DFT results

Within DFT (LDA), ordered Si0.5Ge0.5 (#51) is found to have a total energy per atom referenced to the zinc-blende (B3) structure of -7.76 meV/atom.